Simulation summary

Q: What does an optimally tuned hybrid (PBE-based) give for Na3YIn2O6 (C2/m)?
A: The tuned percentage of short-range HF exchange is 24.0 % and the spread Ω of the Wannier function used in the optimal tuning is 3.46 Å².

Task: estimate the an optimally tuned hybrid (PBE-based) result for HgZn2S3 (Cmc2_1).
Answer: tuned percentage of short-range HF exchange 27.3 % and spread Ω of the Wannier function used in the optimal tuning 2.33 Å²

Task: estimate the an optimally tuned hybrid (PBE-based) result for LiBiO2 (Ibam).
Answer: tuned percentage of short-range HF exchange 27.8 % and spread Ω of the Wannier function used in the optimal tuning 1.02 Å²

Task: estimate the an optimally tuned hybrid (PBE-based) result for PbCuScS3 (Cmcm).
Answer: tuned percentage of short-range HF exchange 24.3 % and spread Ω of the Wannier function used in the optimal tuning 3.09 Å²